DFT results

SrMnIn₂ (P4/nmm, no. 129) / DFT (PBE) (remark: doubtful: it includes the strain energy of another functional's geometry) / E_form 0.0 eV/atom
As₂Se₃, 2D form, both in-plane lattice constants changed by +0.8% / DFT (PBEsol) / average nearest-neighbor distance 2.402 angstrom / vertical height h between the lowest and highest atoms 2.929 angstrom / shortest bond length from Se to its first coordination sphere 2.386 angstrom / distance from Se to its farthest first-shell neighbor 2.468 angstrom
NbSe2, sheet / DFT (PBEsol) / work function 5.6 eV
Fe₂PtPd₃Ni₂ (Amm2, no. 38) / PET-OMat-S (machine-learned potential) / E_form -0.1 eV/atom